Q: What does r2SCAN+rVV10 give for a surface Hf atom (bonded to 5 O, and to F of the adsorbate; 0.8 Å below the adsorbate-free surface's top heavy atom) beside reacted F2 (split into 2 × F (on Hf)) on clean monoclinic HfO₂(001) slab (coverage 0.95 per nm²) (remark: the surface is metastable, as it has a lower form; other products may be lower)?
A: The length of the shortest hafnium–oxygen bond is 1.95 Å, the maximum bond distance r_max(Hf–O) is 2.25 Å and the bond length between surface Hf and adsorbate F is 1.94 Å.